Nb3Pt3SnGeSi2 (space group Pm) by DFT (r2SCAN) → volume per atom 18 Å³/atom